First-principles data

## Rh3In4 (R-3m), (0001) surface, 21.7 Å film
r²SCAN+SOC results
surface energy: 1.1 J/m2

## Sc2HfB6 (#191), (10-10) slab, 14.1 Å thin film
DFT (r2SCAN) results
surface energy: 3.1 J/m2

## Mg2Ag3In (#164), (10-10) slab, 8.1 Å thin film
DFT (PBEsol) results
surface energy: 0.9 J/m2

## AuBi2Sb (R-3m), (10-10) surface, 7.4 Å film
DFT (LDA) results
remark: doubtful: it includes the strain energy of another functional's geometry
surface energy: 0.6 J/m2

## RuNi2Ga3 (#123), (101) slab, 8.4 Å thin film
r²SCAN+rVV10 results
surface energy: 2.3 J/m2

## Pt8Te (#139), (001) slab, 5.9 Å thin film
PET-OMat-S (machine-learned potential) results
surface energy: 1.4 J/m2

## Sr2MgRhO6 (I4/m), (100) surface, 11.0 Å film
DFT (PBEsol) results
remark: not the ground state; doubtful
surface energy: 1.2 J/m2

## YbPd2Si (#62), (010) slab, 6.9 Å thin film
hybrid DFT (HSE06) results
remark: doubtful: it includes the strain energy of another functional's geometry
surface energy: 1.3 J/m2

## Ag2SnSe3 (#43), (010) slab, 12.8 Å thin film
MACE-MPA-0 (machine-learned potential) results
surface energy: 0.3 J/m2

## Pd6Al5 (#71), (001) slab, 19.3 Å thin film
hybrid DFT (HSE06) results
remark: doubtful: it includes the strain energy of another functional's geometry
surface energy: 1.4 J/m2

## distrontium silicate (Sr2SiO4) (#11), (100) slab, 10.4 Å thin film
DFT (PBEsol) results
surface energy: 0.7 J/m2

## Sn2HgS3 (#139), (100) slab, 3.9 Å thin film
hybrid DFT (HSE06) results
remark: doubtful: it includes the strain energy of another functional's geometry
surface energy: 0.1 J/m2

## Sc3Pt2Ga3 (#189), (10-10) slab, 18.3 Å thin film
DFT (r2SCAN) results
surface energy: 1.7 J/m2

## Al6AsSb5 (C2), (100) surface, 6.4 Å film
PET-MAD-S 1.6 (machine-learned potential) results
surface energy: 0.7 J/m2

## MgZn2O3 (#164), (11-20) slab, 6.0 Å thin film
optB88-vdW results
remark: doubtful: it includes the strain energy of another functional's geometry
surface energy: 2.1 J/m2

## MgAu3Zn4 (#12), (010) slab, 9.1 Å thin film
BEEF-vdW results
remark: doubtful: it includes the strain energy of another functional's geometry
surface energy: 1.0 J/m2

## KZrSe2F (#11), (010) slab, 5.7 Å thin film
HISS results
remark: doubtful: it includes the strain energy of another functional's geometry
surface energy: 0.6 J/m2

## Sr2ZnO3 (C2/c), (001) surface, 11.8 Å film
PET-OMat-S (machine-learned potential) results
surface energy: 0.9 J/m2

## Sr4Ca3Zn2 (#12), (010) slab, 4.2 Å thin film
DFT (r2SCAN) results
surface energy: 0.5 J/m2

## Ag4SiSe4 (#8), (010) slab, 17.6 Å thin film
HISS results
remark: doubtful: it includes the strain energy of another functional's geometry
surface energy: 0.2 J/m2

## La5NiTe2 (Pbam), (100) surface, 4.0 Å film
hybrid DFT (HSE06) results
remark: doubtful: it includes the strain energy of another functional's geometry
surface energy: 0.6 J/m2

## La5RuTe4 (#87), (001) slab, 6.4 Å thin film
r²SCAN+SOC results
remark: doubtful: it includes the strain energy of another functional's geometry
surface energy: 0.5 J/m2

## YRuSn2 (Cmcm), (001) surface, 14.7 Å film
DFT (PBEsol) results
surface energy: 1.3 J/m2

## YNbAsO (P4/nmm), (100) surface, 9.8 Å film
SevenNet-0 (machine-learned potential) results
surface energy: 1.1 J/m2

## ScNiSn (#216), (110) slab, 6.5 Å thin film
vdW-DF-cx results
remark: doubtful: it includes the strain energy of another functional's geometry
surface energy: 1.6 J/m2

## ordered Cd0.5Zn0.5O (#33), (010) slab, 3.4 Å thin film
HSEsol results
remark: doubtful: it includes the strain energy of another functional's geometry
surface energy: 0.8 J/m2

## BaVN3 (#63), (100) slab, 8.5 Å thin film
DFT (PBEsol) results
remark: doubtful: the cells may differ in a second way, such as a distortion that only some of them made, so their differences needn't come from the stated change
surface energy: 1.3 J/m2

## Ba2P (#227), (110) slab, 11.6 Å thin film
PET-OMAD-S (machine-learned potential) results
surface energy: 0.4 J/m2

## YbAu2 (I4/mmm), (110) surface, 10.3 Å film
hybrid DFT (HSE06) results
remark: doubtful: it includes the strain energy of another functional's geometry
surface energy: 0.6 J/m2

## V3Ni2 (#139), (101) slab, 9.9 Å thin film
SCAN+rVV10 results
remark: doubtful: it includes the strain energy of another functional's geometry
surface energy: 3.4 J/m2

## YScFe2CGe2 (#8), (010) slab, 5.8 Å thin film
HSE03 results
remark: doubtful: it includes the strain energy of another functional's geometry
surface energy: 1.5 J/m2

## Au2Ag (#62), (100) slab, 11.6 Å thin film
hybrid DFT (HSE06) results
remark: doubtful: it includes the strain energy of another functional's geometry
surface energy: 1.0 J/m2